Calculated properties

HSE06 run on ordered WSe0.5S1.5 [P6_3/mmc] finished: computed minimum vertical gap between the valence and conduction bands = 1.98 eV, computed Eg (with SOC) = 1.43 eV
HSE06 run on Ag4TeO5 [C2/c] finished: computed minimum vertical gap between the valence and conduction bands = 1.00 eV
HSE06 run on Na2MgSi [P63/mmc] finished: computed minimum vertical gap between the valence and conduction bands = 0.59 eV
HSE06 run on PbGe2O5 [P21/c] finished: computed minimum vertical gap between the valence and conduction bands = 4.53 eV, computed Eg (with SOC) = 4.14 eV, crystallographic density Dx = 5.02 g/cm³, formation energy with respect to competing phases = 30 meV per atom
r2SCANh run on geikielite (MgTiO3) finished: computed minimum vertical gap between the valence and conduction bands = 5.04 eV, crystallographic density Dx = 3.93 g/cm³, formation energy with respect to competing phases = -19 meV per atom [experiment: band gap = 3.7 eV (298 K), density = 3.896 g/cm³ (geikielite, ilmenite type, 299 K, X-ray diffraction)]
r2SCAN run on BeB16N16 [P3m1] finished: computed minimum vertical gap between the valence and conduction bands = 4.41 eV
HSE06 run on α-Ga2O3 finished: computed minimum vertical gap between the valence and conduction bands = 4.89 eV, crystallographic density Dx = 6.47 g/cm³, formation energy with respect to competing phases = 29 meV per atom [experiment: smallest direct gap = 5.32 eV (corundum), density = 6.44 g/cm³ (alpha)]
r2SCANh run on Zn2GeSiAs4 [I-4] finished: computed minimum vertical gap between the valence and conduction bands = 1.61 eV, computed Eg (with SOC) = 1.41 eV, crystallographic density Dx = 5.04 g/cm³, formation energy with respect to competing phases = 0 meV per atom